Computed values

diamond cubic elemental silicon in #227, S_Si-C_Si pair, charge +1, C3v symmetry, local vibrational mode: the only one, 2-fold degenerate by r²SCAN -> ω_harm 726 1/cm, vibrational wavenumber in the harmonic approximation using a cell with 64 sites and a single k point 725 1/cm, ω_harm (¹²C → ¹³C at the defect's C) 703 1/cm